Calculated properties

MnIrB [Cmcm], (131) surface
functional: r²SCAN
WF: 4.57 eV